Task: estimate the r²SCAN result for Cu substituting for Si at the Σ5 (001) twist grain boundary in diamond-cubic Si (charge state q = 0, one solute per 1.48 nm² of boundary) (remark: not checked against measurements).
Answer: segregation energy from a substitutional site in bulk Si (negative if bound) (most stable site) -1.10 eV